Pt₃Be₂Zn(001) (P4/mmm, tetragonal) by RPBE => adsorption energy of atomic hydrogen at the GGA-RPBE level -0.11 eV
Sn2Nb2O7 (C2/m) by DFT-HSE06 => ΔHf -2.12 eV per atom
CrNbO₄ (Pbcn, orthorhombic) by DFT-r2SCAN => ΔHf -2.71 eV per atom
KLaSiO₄ (Pnma, orthorhombic) by DFT-r2SCAN => bulk modulus B0 92 GPa
Pb3ZnNb2O9 (Cm) by DFT-r2SCAN => volume per atom 13.7 A^3/atom
Sr₂Bi₂O₅ (Pnma, orthorhombic) by DFT-r2SCAN => shear modulus 28 GPa, Young's modulus E 72 GPa
Ba₄Ta₂O₉(101̄1) (P321, trigonal) by DFT-r2SCAN => surface formation energy 0.74 J/m^2
Sc₃InO (Pm3̄m, cubic) by r²SCAN+rVV10 => net spin moment 0.00 μB per atom
Hf₂ZrAs (Cmcm, orthorhombic) by DFT-r2SCAN => surface energy of the most stable facet and termination 1.57 J/m^2, work function ϕ of the energetically favoured termination of the easiest-to-form crystal face 3.49 eV
Ta₂Ru₃Sn₂ (R3m, rhombohedral) by DFT-r2SCAN => shear modulus 101 GPa, Young's modulus E 262 GPa
CsZnP (P6₃/mmc, hexagonal), V_Zn⁰ by DFT-r2SCAN => change in total cell magnetization due to one vacancy 1.29 μB
Ce₂Cu₂Zn(112̄) (C2/m, monoclinic) by DFT-r2SCAN => surface formation energy 1.10 J/m^2
Ti₃MoB₄ (Pm, monoclinic) by DFT-r2SCAN => crystal density 5.64 g cm⁻³, E_hull (compound itself excluded from the hull) -2 meV/atom, E_coh per atom 6.44 eV per atom, DOS at EF 0.39 per eV per atom
Ba₂GaSnN(012) (P2₁/m, monoclinic) by DFT-r2SCAN => work function φ 2.84 eV
K₂ZnGeO₄ (Pca2₁, orthorhombic) by a calculation of effective masses (r²SCAN on HSE06's structure, without spin-orbit coupling) => absolute CBM offset between spin channels 0.00 eV, energy separation to the next conduction band at the CBM 1.14 eV, closest approach in energy of the top valence band to the next lower band around the VBM 0.00 eV, hole effective mass in the lightest direction 31.05 m₀, absolute VBM offset between spin channels 0.00 eV, energy separation between the highest and second-highest valence bands at the VBM k-point 0.03 eV
Sr₂FeCrAsO₃ (P4/nmm, tetragonal) by DFT-HSE06 => theoretical Eg (direct) 1.30 eV